Computed values

lutetium hafnate (Lu2Hf2O7) in C2/m, no. 12 by r2SCAN -> lattice thermal conductivity along a at 300 K by the Boltzmann equation in r2SCAN 4.64 W/(m K), lattice thermal conductivity along b at 300 K by the Boltzmann equation in r2SCAN 4.10 W/(m K), lattice thermal conductivity along c at 300 K by the Boltzmann equation in r2SCAN 3.97 W/(m K), free path beyond which half of the heat is carried at 300 K by the Boltzmann equation in r2SCAN 32.4 nm, mean lattice thermal conductivity with one isotope of each element at 300 K by the Boltzmann equation in r2SCAN 4.24 W/(m K), share of the heat-carrying phonons' scattering that is by four-phonon collisions at 300 K by the Boltzmann equation in r2SCAN 17.0 %
Cd5Se4S in P3m1, no. 156 by r2SCAN+rVV10 -> lattice thermal conductivity along a at 300 K by the Boltzmann equation in r2SCAN 4.78 W/(m K), lattice thermal conductivity along b at 300 K by the Boltzmann equation in r2SCAN 4.78 W/(m K), lattice thermal conductivity along c at 300 K by the Boltzmann equation in r2SCAN 3.84 W/(m K), free path beyond which half of the heat is carried at 300 K by the Boltzmann equation in r2SCAN 94.0 nm, mean lattice thermal conductivity with one isotope of each element at 300 K by the Boltzmann equation in r2SCAN 4.56 W/(m K), share of the heat-carrying phonons' scattering that is by four-phonon collisions in r2SCAN with dispersion forces at 300 K 40.7 %
Pb2CaO3 in Pnma, no. 62 by r2SCAN+rVV10 -> lattice thermal conductivity along a at 300 K by the Boltzmann equation in r2SCAN 6.55 W/(m K), lattice thermal conductivity along b at 300 K by the Boltzmann equation in r2SCAN 1.41 W/(m K), lattice thermal conductivity along c at 300 K by the Boltzmann equation in r2SCAN 3.71 W/(m K), free path beyond which half of the heat is carried at 300 K by the Boltzmann equation in r2SCAN 57.4 nm, mean lattice thermal conductivity with one isotope of each element at 300 K by the Boltzmann equation in r2SCAN 3.91 W/(m K), share of the heat-carrying phonons' scattering that is by four-phonon collisions at 300 K by the Boltzmann equation in r2SCAN 9.0 %
Ga4SnSb2Te in I-42m by r2SCAN+rVV10 -> lattice thermal conductivity along a at 300 K by the Boltzmann equation in r2SCAN 14.91 W/(m K), lattice thermal conductivity along b at 300 K by the Boltzmann equation in r2SCAN 14.91 W/(m K), lattice thermal conductivity along c at 300 K by the Boltzmann equation in r2SCAN 13.32 W/(m K), free path beyond which half of the heat is carried at 300 K by the Boltzmann equation in r2SCAN 189.2 nm, mean lattice thermal conductivity with one isotope of each element at 300 K by the Boltzmann equation in r2SCAN 14.64 W/(m K), share of the heat-carrying phonons' scattering that is by four-phonon collisions at 300 K by the Boltzmann equation in r2SCAN 12.7 %
ScTlS2 in P6_3/mmc, no. 194 by r2SCAN -> lattice thermal conductivity along a at 300 K by the Boltzmann equation in r2SCAN 2.91 W/(m K), lattice thermal conductivity along b at 300 K by the Boltzmann equation in r2SCAN 2.91 W/(m K), lattice thermal conductivity along c at 300 K by the Boltzmann equation in r2SCAN 1.09 W/(m K), free path beyond which half of the heat is carried at 300 K by the Boltzmann equation in r2SCAN 5.2 nm, mean lattice thermal conductivity with one isotope of each element at 300 K by the Boltzmann equation in r2SCAN 2.31 W/(m K), share of the heat-carrying phonons' scattering that is by four-phonon collisions at 300 K by the Boltzmann equation in r2SCAN 23.6 %
olivine-type Ca2SiSe4 by r2SCAN+rVV10 -> lattice thermal conductivity along a at 300 K by the Boltzmann equation in r2SCAN 1.55 W/(m K), lattice thermal conductivity along b at 300 K by the Boltzmann equation in r2SCAN 2.38 W/(m K), lattice thermal conductivity along c at 300 K by the Boltzmann equation in r2SCAN 3.15 W/(m K), free path beyond which half of the heat is carried at 300 K by the Boltzmann equation in r2SCAN 30.3 nm, mean lattice thermal conductivity with one isotope of each element at 300 K by the Boltzmann equation in r2SCAN 2.42 W/(m K), share of the heat-carrying phonons' scattering that is by four-phonon collisions at 300 K by the Boltzmann equation in r2SCAN 10.3 %
ScKGe2O6 in C2/c, no. 15 by r2SCAN -> lattice thermal conductivity along a at 300 K by the Boltzmann equation in r2SCAN 5.26 W/(m K), lattice thermal conductivity along b at 300 K by the Boltzmann equation in r2SCAN 5.08 W/(m K), lattice thermal conductivity along c at 300 K by the Boltzmann equation in r2SCAN 6.15 W/(m K), free path beyond which half of the heat is carried at 300 K by the Boltzmann equation in r2SCAN 35.0 nm, mean lattice thermal conductivity with one isotope of each element at 300 K by the Boltzmann equation in r2SCAN 5.53 W/(m K), share of the heat-carrying phonons' scattering that is by four-phonon collisions at 300 K by the Boltzmann equation in r2SCAN 5.5 %
IrGd6O12 in R-3, no. 148 by r2SCAN (remark: without scattering by spins) -> lattice thermal conductivity along a at 300 K by the Boltzmann equation in r2SCAN 4.11 W/(m K), lattice thermal conductivity along b at 300 K by the Boltzmann equation in r2SCAN 4.11 W/(m K), lattice thermal conductivity along c at 300 K by the Boltzmann equation in r2SCAN 5.30 W/(m K), mean lattice thermal conductivity with one isotope of each element at 300 K by the Boltzmann equation in r2SCAN 4.52 W/(m K), lattice thermal conductivity in its best direction at 300 K by the Boltzmann equation in r2SCAN 5.30 W/(m K)